{"formula": "gas-phase reaction Se(SiH3)Cl → SeCl + SiH3", "xc": "a collision-limit estimate on ωB97M-V//PBE0-D3(BJ)", "remark": "not checked against measurements", "maximum possible log10 k∞ at 200 °C, k∞ in s⁻¹": -15.2, "maximum possible log10 k∞ at 300 °C, k∞ in s⁻¹": -9.6, "maximum possible log10 k∞ at 400 °C, k∞ in s⁻¹": -5.6}
{"formula": "gas-phase reaction Ir(C5Me5)(CO)2 → Ir(C5Me5)(CO) + CO", "xc": "a collision-limit estimate on PBE0-D3(BJ)", "remark": "not checked against measurements; a ground state's spin is unsure", "maximum possible log10 k∞ at 200 °C, k∞ in s⁻¹": -12.9, "maximum possible log10 k∞ at 300 °C, k∞ in s⁻¹": -7.3, "maximum possible log10 k∞ at 400 °C, k∞ in s⁻¹": -3.4}
{"formula": "gas-phase reaction AsH2Br → AsH2 + Br", "xc": "a collision-limit estimate on ωB97M-V//PBE0-D3(BJ)", "remark": "not checked against measurements", "maximum possible log10 k∞ at 200 °C, k∞ in s⁻¹": -11.0, "maximum possible log10 k∞ at 300 °C, k∞ in s⁻¹": -6.3, "maximum possible log10 k∞ at 400 °C, k∞ in s⁻¹": -3.0}
{"formula": "the gas-phase reaction Cr(CO)3 → Cr(CO)2 + CO", "xc": "a collision-limit estimate on r2SCAN-D4//PBE0-D3(BJ)", "remark": "not checked against measurements; a ground state's spin is unsure", "maximum possible log10 k∞ at 200 °C, k∞ in s⁻¹": 1.5, "maximum possible log10 k∞ at 300 °C, k∞ in s⁻¹": 4.1, "maximum possible log10 k∞ at 400 °C, k∞ in s⁻¹": 6.0}
{"formula": "gas-phase reaction HfEt → Hf + Et", "xc": "a collision-limit estimate on PBE0-D3(BJ)", "remark": "not checked against measurements; spin-orbit coupling is treated only roughly", "maximum possible log10 k∞ at 200 °C, k∞ in s⁻¹": -8.5, "maximum possible log10 k∞ at 300 °C, k∞ in s⁻¹": -4.2, "maximum possible log10 k∞ at 400 °C, k∞ in s⁻¹": -1.1}
{"formula": "gas-phase reaction InCl2Br → InClBr + Cl", "xc": "a collision-limit estimate on ωB97M-V//PBE0-D3(BJ)", "remark": "not checked against measurements", "maximum possible log10 k∞ at 200 °C, k∞ in s⁻¹": -22.6, "maximum possible log10 k∞ at 300 °C, k∞ in s⁻¹": -15.7, "maximum possible log10 k∞ at 400 °C, k∞ in s⁻¹": -10.8}
{"formula": "the gas-phase reaction LiI → Li + I", "xc": "a collision-limit estimate on r2SCAN-D4//PBE0-D3(BJ)", "remark": "not checked against measurements", "maximum possible log10 k∞ at 200 °C, k∞ in s⁻¹": -22.1, "maximum possible log10 k∞ at 300 °C, k∞ in s⁻¹": -15.7, "maximum possible log10 k∞ at 400 °C, k∞ in s⁻¹": -11.2}
{"formula": "the gas-phase reaction Ga(OH)2 → Ga(OH) + OH", "xc": "a collision-limit estimate on ωB97M-V//PBE0-D3(BJ)", "remark": "not checked against measurements", "maximum possible log10 k∞ at 200 °C, k∞ in s⁻¹": -5.2, "maximum possible log10 k∞ at 300 °C, k∞ in s⁻¹": -1.4, "maximum possible log10 k∞ at 400 °C, k∞ in s⁻¹": 1.4}
{"formula": "gas-phase reaction Cr(CO)5(CNMe) → Cr(CO)5 + CNMe", "case": "CNMe: methyl isocyanide", "xc": "a collision-limit estimate on ωB97M(2)//PBE0-D3(BJ)", "remark": "not checked against measurements", "maximum possible log10 k∞ at 200 °C, k∞ in s⁻¹": -4.5, "maximum possible log10 k∞ at 300 °C, k∞ in s⁻¹": -0.4, "maximum possible log10 k∞ at 400 °C, k∞ in s⁻¹": 2.4}
{"formula": "the gas-phase reaction MoO(OH)4 → MoO(OH)3 + OH", "xc": "a collision-limit estimate on ωB97M-V//PBE0-D3(BJ)", "remark": "not checked against measurements", "maximum possible log10 k∞ at 200 °C, k∞ in s⁻¹": -12.8, "maximum possible log10 k∞ at 300 °C, k∞ in s⁻¹": -7.3, "maximum possible log10 k∞ at 400 °C, k∞ in s⁻¹": -3.5}
{"formula": "the gas-phase reaction Hf(GeH3)(NMe2)3 → Hf(NMe2)3 + GeH3", "xc": "a collision-limit estimate on r2SCAN-D4//PBE0-D3(BJ)", "remark": "not checked against measurements", "maximum possible log10 k∞ at 200 °C, k∞ in s⁻¹": -13.1, "maximum possible log10 k∞ at 300 °C, k∞ in s⁻¹": -7.6, "maximum possible log10 k∞ at 400 °C, k∞ in s⁻¹": -3.7}
{"formula": "gas-phase reaction Hf(OMe)4(PMe3) → Hf(OMe)4 + PMe3", "xc": "a collision-limit estimate on PBE0-D3(BJ)", "remark": "not checked against measurements", "maximum possible log10 k∞ at 200 °C, k∞ in s⁻¹": 11.7, "maximum possible log10 k∞ at 300 °C, k∞ in s⁻¹": 12.7}